Computed values

With r2SCAN meta-GGA, we obtain for PdPt6Al (P4/mmm) a Pd 4d PDOS at E<sub>F</sub> (states/eV/Pd atom) of 0.66, a Pt 5d PDOS at E<sub>F</sub> (states/eV/Pt atom) of 0.96 and an Al 3p PDOS at E<sub>F</sub> (states/eV/Al atom) of 0.10.
Calculations on hexagonal Sr<sub>3</sub>Ca<sub>2</sub>Sb<sub>3</sub> (P6<sub>3</sub>/mcm, hexagonal) with r2SCAN+rVV10 yield a Sr 4d PDOS at E<sub>F</sub> (states/eV/Sr atom) of 0.031, a Ca 3d PDOS at E<sub>F</sub> (states/eV/Ca atom) of 0.003, a Sb 5s PDOS at E<sub>F</sub> (states/eV/Sb atom) of 0.001 and a Sb 5p PDOS at E<sub>F</sub> (states/eV/Sb atom) of 0.003.
With r2SCAN meta-GGA, we obtain for Y2Pt4CuGe3 (P-4m2) an Y 4d PDOS at E<sub>F</sub> (states/eV/Y atom) of 0.63, a Pt 5d PDOS at E<sub>F</sub> (states/eV/Pt atom) of 0.38, a Cu 3d PDOS at E<sub>F</sub> (states/eV/Cu atom) of 0.13, a Ge 4s PDOS at E<sub>F</sub> (states/eV/Ge atom) of 0.031 and a Ge 4p PDOS at E<sub>F</sub> (states/eV/Ge atom) of 0.36.
With r2SCAN+rVV10, we obtain for Sn2Se3 (R-3c) a Sn 5s PDOS at E<sub>F</sub> (states/eV/Sn atom) of 0.34, a Sn 5p PDOS at E<sub>F</sub> (states/eV/Sn atom) of 0.097 and a Se 4p PDOS at E<sub>F</sub> (states/eV/Se atom) of 0.59.
Calculations on Ni7Si3 (C2/m) with r2SCAN meta-GGA yield a Ni 3d PDOS at E<sub>F</sub> (states/eV/Ni atom) of 0.56 and a Si 3p PDOS at E<sub>F</sub> (states/eV/Si atom) of 0.30.
Calculations on Y2Pt2Al (C2/c) with r2SCAN meta-GGA yield an Y 4d PDOS at E<sub>F</sub> (states/eV/Y atom) of 0.89, a Pt 5d PDOS at E<sub>F</sub> (states/eV/Pt atom) of 0.18 and an Al 3p PDOS at E<sub>F</sub> (states/eV/Al atom) of 0.62.
Calculations on tetragonal ScNbNi<sub>4</sub>Al<sub>2</sub> (P4/mmm, tetragonal) with r2SCAN meta-GGA yield a Sc 3d PDOS at E<sub>F</sub> (states/eV/Sc atom) of 0.48, a Nb 4d PDOS at E<sub>F</sub> (states/eV/Nb atom) of 1.04, a Ni 3d PDOS at E<sub>F</sub> (states/eV/Ni atom) of 0.71 and an Al 3p PDOS at E<sub>F</sub> (states/eV/Al atom) of 0.33.
Calculations on monoclinic Sc<sub>8</sub>Pd<sub>2</sub>Pt (C2/m, monoclinic) with r2SCAN meta-GGA yield a Sc 3d PDOS at E<sub>F</sub> (states/eV/Sc atom) of 0.69, a Pd 4d PDOS at E<sub>F</sub> (states/eV/Pd atom) of 0.11 and a Pt 5d PDOS at E<sub>F</sub> (states/eV/Pt atom) of 0.090.
With r2SCAN meta-GGA, we obtain for tetragonal VRh<sub>2</sub>Pt (P4/mmm, tetragonal) a V 3d PDOS at E<sub>F</sub> (states/eV/V atom) of 1.21, a Rh 4d PDOS at E<sub>F</sub> (states/eV/Rh atom) of 0.72 and a Pt 5d PDOS at E<sub>F</sub> (states/eV/Pt atom) of 0.47.
Calculations on tetragonal MgPd<sub>2</sub>Au<sub>6</sub> (P4<sub>2</sub>/mnm, tetragonal) with r2SCAN meta-GGA yield a Pd 4d PDOS at E<sub>F</sub> (states/eV/Pd atom) of 0.24 and an Au 5d PDOS at E<sub>F</sub> (states/eV/Au atom) of 0.075.
With r2SCAN meta-GGA, we obtain for orthorhombic Ti<sub>2</sub>Zn<sub>5</sub>Al (Pbam, orthorhombic) a Ti 3d PDOS at E<sub>F</sub> (states/eV/Ti atom) of 1.42, a Zn 3d PDOS at E<sub>F</sub> (states/eV/Zn atom) of 0.014 and an Al 3p PDOS at E<sub>F</sub> (states/eV/Al atom) of 0.20.
With r2SCAN meta-GGA, we obtain for tetragonal Mg<sub>5</sub>AuZn<sub>2</sub> (I4/mcm, tetragonal) an Au 5d PDOS at E<sub>F</sub> (states/eV/Au atom) of 0.026 and a Zn 3d PDOS at E<sub>F</sub> (states/eV/Zn atom) of 0.003.
With r2SCAN meta-GGA, we obtain for CoCuP (P4/nmm) a Co 3d PDOS at E<sub>F</sub> (states/eV/Co atom) of 0.99, a Cu 3d PDOS at E<sub>F</sub> (states/eV/Cu atom) of 0.19 and a P 3p PDOS at E<sub>F</sub> (states/eV/P atom) of 0.45.
With r2SCAN meta-GGA, we obtain for orthorhombic Fe<sub>2</sub>Pd<sub>3</sub>Pt (Cmcm, orthorhombic) a Fe 3d PDOS at E<sub>F</sub> (states/eV/Fe atom) of 0.60, a Pd 4d PDOS at E<sub>F</sub> (states/eV/Pd atom) of 0.27 and a Pt 5d PDOS at E<sub>F</sub> (states/eV/Pt atom) of 0.23.
Calculations on Ni2ZnAl2 (P4/mbm) with r2SCAN meta-GGA yield a Ni 3d PDOS at E<sub>F</sub> (states/eV/Ni atom) of 0.25, a Zn 3d PDOS at E<sub>F</sub> (states/eV/Zn atom) of 0.005 and an Al 3p PDOS at E<sub>F</sub> (states/eV/Al atom) of 0.18.
Calculations on orthorhombic Ca<sub>2</sub>Au<sub>2</sub>Sb (Immm, orthorhombic) with r2SCAN+rVV10 yield a Ca 3d PDOS at E<sub>F</sub> (states/eV/Ca atom) of 0.38, an Au 5d PDOS at E<sub>F</sub> (states/eV/Au atom) of 0.046, a Sb 5s PDOS at E<sub>F</sub> (states/eV/Sb atom) of 0.057 and a Sb 5p PDOS at E<sub>F</sub> (states/eV/Sb atom) of 0.25.
Calculations on La6In5Sn (Cmmm) with r2SCAN meta-GGA yield a La 5d PDOS at E<sub>F</sub> (states/eV/La atom) of 0.40, a La 4f PDOS at E<sub>F</sub> (states/eV/La atom) of 0.078, an In 5s PDOS at E<sub>F</sub> (states/eV/In atom) of 0.054, an In 5p PDOS at E<sub>F</sub> (states/eV/In atom) of 0.23, a Sn 5s PDOS at E<sub>F</sub> (states/eV/Sn atom) of 0.053 and a Sn 5p PDOS at E<sub>F</sub> (states/eV/Sn atom) of 0.23.
Calculations on orthorhombic Sc<sub>2</sub>Rh<sub>3</sub>Pd<sub>3</sub> (Pmmm, orthorhombic) with r2SCAN meta-GGA yield a Sc 3d PDOS at E<sub>F</sub> (states/eV/Sc atom) of 0.44, a Rh 4d PDOS at E<sub>F</sub> (states/eV/Rh atom) of 1.15 and a Pd 4d PDOS at E<sub>F</sub> (states/eV/Pd atom) of 0.54.
With r2SCAN meta-GGA, we obtain for orthorhombic Ca<sub>2</sub>Ru<sub>5</sub>B<sub>4</sub> (Fmmm, orthorhombic) a Ca 3d PDOS at E<sub>F</sub> (states/eV/Ca atom) of 0.16, a Ru 4d PDOS at E<sub>F</sub> (states/eV/Ru atom) of 0.89 and a B 2p PDOS at E<sub>F</sub> (states/eV/B atom) of 0.17.
Calculations on Mg8Ir2Bi3 (Cmmm) with r2SCAN meta-GGA yield an Ir 5d PDOS at E<sub>F</sub> (states/eV/Ir atom) of 0.28, a Bi 6s PDOS at E<sub>F</sub> (states/eV/Bi atom) of 0.020 and a Bi 6p PDOS at E<sub>F</sub> (states/eV/Bi atom) of 0.62.
With r2SCAN meta-GGA, we obtain for cubic VCrCoGa (F-43m, cubic) a V 3d PDOS at E<sub>F</sub> (states/eV/V atom) of 1.24, a Cr 3d PDOS at E<sub>F</sub> (states/eV/Cr atom) of 0.91, a Co 3d PDOS at E<sub>F</sub> (states/eV/Co atom) of 1.57, a Ga 4s PDOS at E<sub>F</sub> (states/eV/Ga atom) of 0.011 and a Ga 4p PDOS at E<sub>F</sub> (states/eV/Ga atom) of 0.085.
With r2SCAN meta-GGA, we obtain for tetragonal HfMnRh<sub>6</sub> (P4/mmm, tetragonal) a Hf 5d PDOS at E<sub>F</sub> (states/eV/Hf atom) of 0.40, a Mn 3d PDOS at E<sub>F</sub> (states/eV/Mn atom) of 0.46 and a Rh 4d PDOS at E<sub>F</sub> (states/eV/Rh atom) of 0.88.
Calculations on monoclinic SrLa<sub>2</sub>Ni<sub>4</sub>Ga<sub>2</sub> (C2/m, monoclinic) with r2SCAN meta-GGA yield a Sr 4d PDOS at E<sub>F</sub> (states/eV/Sr atom) of 0.32, a La 5d PDOS at E<sub>F</sub> (states/eV/La atom) of 0.77, a La 4f PDOS at E<sub>F</sub> (states/eV/La atom) of 0.064, a Ni 3d PDOS at E<sub>F</sub> (states/eV/Ni atom) of 0.47, a Ga 4s PDOS at E<sub>F</sub> (states/eV/Ga atom) of 0.027 and a Ga 4p PDOS at E<sub>F</sub> (states/eV/Ga atom) of 0.47.
With r2SCAN meta-GGA, we obtain for cubic CaRhZn<sub>4</sub> (F-43m, cubic) a Ca 3d PDOS at E<sub>F</sub> (states/eV/Ca atom) of 0.97, a Rh 4d PDOS at E<sub>F</sub> (states/eV/Rh atom) of 0.73 and a Zn 3d PDOS at E<sub>F</sub> (states/eV/Zn atom) of 0.011.
Calculations on tetragonal Sr<sub>2</sub>Ni<sub>3</sub>PdAs<sub>4</sub> (P-4m2, tetragonal) with r2SCAN meta-GGA yield a Sr 4d PDOS at E<sub>F</sub> (states/eV/Sr atom) of 0.32, a Ni 3d PDOS at E<sub>F</sub> (states/eV/Ni atom) of 0.79, a Pd 4d PDOS at E<sub>F</sub> (states/eV/Pd atom) of 0.50, an As 4s PDOS at E<sub>F</sub> (states/eV/As atom) of 0.053 and an As 4p PDOS at E<sub>F</sub> (states/eV/As atom) of 0.46.
Calculations on orthorhombic Y<sub>3</sub>RhIr<sub>2</sub>ZnSn<sub>2</sub> (Amm2, orthorhombic) with r2SCAN meta-GGA yield an Y 4d PDOS at E<sub>F</sub> (states/eV/Y atom) of 0.67, a Rh 4d PDOS at E<sub>F</sub> (states/eV/Rh atom) of 0.41, an Ir 5d PDOS at E<sub>F</sub> (states/eV/Ir atom) of 0.37, a Zn 3d PDOS at E<sub>F</sub> (states/eV/Zn atom) of 0.009, a Sn 5s PDOS at E<sub>F</sub> (states/eV/Sn atom) of 0.030 and a Sn 5p PDOS at E<sub>F</sub> (states/eV/Sn atom) of 0.52.
Calculations on BaAu3Sb (Cmcm) with r2SCAN+rVV10 yield a Ba 5d PDOS at E<sub>F</sub> (states/eV/Ba atom) of 0.33, an Au 5d PDOS at E<sub>F</sub> (states/eV/Au atom) of 0.091, a Sb 5s PDOS at E<sub>F</sub> (states/eV/Sb atom) of 0.025 and a Sb 5p PDOS at E<sub>F</sub> (states/eV/Sb atom) of 0.55.
With r2SCAN meta-GGA, we obtain for orthorhombic Ni<sub>3</sub>Ir (Pmmn, orthorhombic) a Ni 3d PDOS at E<sub>F</sub> (states/eV/Ni atom) of 1.10 and an Ir 5d PDOS at E<sub>F</sub> (states/eV/Ir atom) of 0.69.
Calculations on Ba5SrPt4 (C2/m) with r2SCAN meta-GGA yield a Ba 5d PDOS at E<sub>F</sub> (states/eV/Ba atom) of 0.47, a Sr 4d PDOS at E<sub>F</sub> (states/eV/Sr atom) of 0.22 and a Pt 5d PDOS at E<sub>F</sub> (states/eV/Pt atom) of 0.039.
Calculations on cubic TiPdZnAl (F-43m, cubic) with r2SCAN meta-GGA yield a Ti 3d PDOS at E<sub>F</sub> (states/eV/Ti atom) of 1.08, a Pd 4d PDOS at E<sub>F</sub> (states/eV/Pd atom) of 0.23, a Zn 3d PDOS at E<sub>F</sub> (states/eV/Zn atom) of 0.009 and an Al 3p PDOS at E<sub>F</sub> (states/eV/Al atom) of 0.20.
With r2SCAN meta-GGA, we obtain for rhombohedral BaLaPt<sub>2</sub> (R-3m, rhombohedral) a Ba 5d PDOS at E<sub>F</sub> (states/eV/Ba atom) of 0.54, a La 5d PDOS at E<sub>F</sub> (states/eV/La atom) of 0.69, a La 4f PDOS at E<sub>F</sub> (states/eV/La atom) of 0.065 and a Pt 5d PDOS at E<sub>F</sub> (states/eV/Pt atom) of 0.061.
With r2SCAN meta-GGA, we obtain for monoclinic Ag<sub>4</sub>Ga<sub>3</sub>Al (C2/m, monoclinic) an Ag 4d PDOS at E<sub>F</sub> (states/eV/Ag atom) of 0.057, a Ga 4s PDOS at E<sub>F</sub> (states/eV/Ga atom) of 0.12, a Ga 4p PDOS at E<sub>F</sub> (states/eV/Ga atom) of 0.34 and an Al 3p PDOS at E<sub>F</sub> (states/eV/Al atom) of 0.30.